First-principles data

We ran HSEsol on MgCdO2 (space group Pmmn) (fixed MgZnO2 cell) and found that its computed smallest direct gap is 4.128 eV.

When Mg2Cd2SSe3 (space group P3m1) (under biaxial strain of +1% in the (11-20) plane) is calculated with GGA-PBEsol (remark: doubtful), the low-frequency dielectric constant is 9.